First-principles data

GFN1-xTB (tight binding) gives 2H-carborundum (No. 186) ((11-20) biaxial strain, ε = -0.8%) a strain energy per atom of 2.118 meV per atom and an average of the two in-plane principal stresses (tension taken as positive) of -3.771 GPa. BKS (force field) gives stishovite (silicon(IV) oxide) (uniaxial strain ∥ [110]: -2%) a strain energy per atom of 6.354 meV per atom and a uniaxial stress (+ tensile, − compressive) of -13.65 GPa. SevenNet-l3i5+D3(BJ) (machine-learned potential) gives HfSiC2 (No. 156) ((0001) biaxial strain, ε = +1.6%) a strain energy per atom of 2.682 meV per atom and an average of the two in-plane principal stresses (tension taken as positive) of 1.802 GPa. PET-OMat-S (machine-learned potential) gives α-elemental tin (No. 227) ((110) biaxial strain, ε = +1.6%) a strain energy per atom of 3.628 meV per atom and an average of the two in-plane principal stresses (tension taken as positive) of 0.979 GPa.